## MoWC2 (space group P-3m1), (10-10) surface, d_slab = 5.1 Å
DFT-PBEsol results
work function: 4.71 eV